DFT results

EuIrGe3 (space group I4mm); optB86b-vdW; enthalpy of formation -0.63 eV/atom